DFT results

tetragonal FeCu₂Pt intermetallic (P4/mmm) by DFT-PBEsol (remark: doubtful: the cell and its end members may not have kept one structure) → enthalpy of mixing ΔH_mix from the Pm3̄m end members Fe₃Pt and Cu₃Pt 85.12 meV/atom
tetragonal FeCu₅Pt₂ intermetallic (I4/mmm) by DFT-PBEsol (remark: not the ground state; doubtful: the cell and its end members may not have kept one structure) → enthalpy of mixing ΔH_mix from the Pm3̄m end members Fe₃Pt and Cu₃Pt 35.47 meV/atom
Fe2CuPt (P4/mmm) by rev-vdW-DF2 (remark: doubtful: it includes the strain energy of another functional's geometry) → enthalpy of mixing ΔH_mix from the Pm3̄m end members Fe₃Pt and Cu₃Pt 5.831 meV/atom